Simulation summary

CuBeGaSe3 (No. 20), temperature: 600, bands: hse06, carriers: electrons, doping: 19 by strained cells' stresses (r2SCAN) => longitudinal elastic constant c_l (input to AMSET) 125 GPa
CaBi2 (No. 63) by r2SCAN meta-GGA => formation energy per atom -0.62 eV per atom
wurtzite gallium nitride by HSE06 hybrid DFT => calculated band gap 3.24 eV; vs experiment: band gap 3.4 eV (wurtzite, at Γ)
(10-1) Mg2Si5N8 surface (No. 9) by r2SCAN meta-GGA (remark: may be polar) => specific surface energy 2.36 J/m²
InGaS3 (Cmc21) by HSE06+D3 (remark: with a line 97% as strong at 332 cm⁻¹) => position of the strongest Raman peak (HSE06) 112 cm-1
CoCrO4 (cobalt chromate) (No. 63) by r2SCAN meta-GGA => mass density 4.17 g/cm3, E_compound − E_competing phases 18 meV per atom, E_coh per atom 4.91 eV per atom; vs experiment: CoCrO4 (phase not stated): density 4 g/cm³ (298 K)
(1-10) NaCa3MgFeSi4O14 surface (No. 1) by r2SCAN+U (remark: may be polar) => specific surface energy 1.00 J/m²
Sr3Ga3Ge2TaO14 (No. 150) by HSE06 hybrid DFT => calculated band gap 5.34 eV